According to optB88-vdW//rev-vdW-DF2, H atom adsorbed on Rh(111) at a PF₃ precoverage of 3.0 nm⁻² (A = 1.01 nm²) (remark: the same calculation in rev-vdW-DF2 missed its lab check on clean surfaces) has a formation energy w.r.t. H₂ gas of -0.44 eV and an adsorption energy difference from the bare surface (positive if weaker) of 0.01 eV.
At the HSE06 level, fluorine interstitial in a-InGaZnO₄ (site where it relaxes to a fluoride ion in charge state -1, F coordinated to two In atoms at 2.12 and 2.12 Å, EF at the CBM, relative to ½F₂) (remark: a learned potential made the glass; not checked against measurements; one site in one model) shows an E_f (q = -1) of -3.50 eV.
According to rev-vdW-DF2, Ni(cyclo[CCHCHCHCH]) adsorbed on Ni/Si-terminated NiSi(111) (remark: this method missed its lab check) has a formation energy with Ni(s), CH₄(g) and H₂(g) as reference states of 4.52 eV.
At the r2SCAN+rVV10//rev-vdW-DF2 level, CCHCC on Ru(0001) (remark: the same calculation in rev-vdW-DF2 missed its lab check) shows a formation energy (reference species: CH₄(g), H₂(g)) of 5.26 eV.
At the optB88-vdW//rev-vdW-DF2 level, CCHCHCHCHC on Mo(110) (remark: the same calculation in rev-vdW-DF2 missed its lab check) shows a formation energy (reference species: CH₄(g), H₂(g)) of 4.66 eV.
At the rev-vdW-DF2 level, CH3C(O)CHC(CH2)O adsorbed on Co/Si-terminated CoSi(100) precovered with 15.4 Si per nm² (1.17 nm² cell) (remark: this method missed its lab check on clean surfaces; the surface itself rearranges; an adsorbed state may be short-lived) shows a ΔEf (vs. CH₄(g), H₂O(g), H₂(g)) of 3.92 eV and an adsorption energy difference from the bare surface (positive if weaker) of -0.01 eV.
At the HISS level, oxygen vacancy near the a-Al₂O₃/a-In₃GaZn₂O₈ interface (a-Al₂O₃ side, 1.4 Å from interface 2, site with 3 Al nearest neighbors, Fermi level at the valence band maximum of a-In₃GaZn₂O₈, O₂ molecule reference) (remark: one site in one model; includes a wider rearrangement of the stack; not checked against measurements) shows an E_f (q = 0) of 6.44 eV.
At the r²SCAN level, interstitial H near the a-SiO₂/a-InGaZnO₄ interface (on the a-SiO₂ side, 5.7 Å from interface 1, bonds: 1 O at charge +1, 1 Si at charge -1, Fermi level at the valence band maximum of a-InGaZnO₄, chemical potential from H₂ molecules) (remark: one site in one model; its depth differs with its charge; not checked against measurements) shows an E_f (q = +1) of -1.47 eV.
At the optB88-vdW//rev-vdW-DF2 level, adsorbed AlBr₂ on Al/Sc-terminated Al₃Sc(111) (remark: the same calculation in rev-vdW-DF2 missed its lab check) shows a formation energy with Al(s), HBr(g) and H₂(g) as reference states of -3.60 eV.
At the r²SCAN level, an O vacancy near the interface of SiO₂ on Si₃N₄ (a-SiO₂ side, 0.4 Å from interface 1, site with 2 Si nearest neighbors, Fermi level at the valence band maximum of a-Si₃N₄, O₂ molecule reference) (remark: one site in one model; not checked against measurements) shows an E_f (q = +1) of 6.37 eV and an E_f (q = 0) of 5.40 eV.
At the rev-vdW-DF2 level, CCHCH2CCCHCHC adsorbed on Ir(111) (remark: this method missed its lab check) shows a formation energy (reference species: CH₄(g), H₂(g)) of 7.23 eV.